Calculated properties

Compound	Space group	Functional	Volume [Å^3/atom]
TaP	P63/mmc	GGA-PBEsol	15.4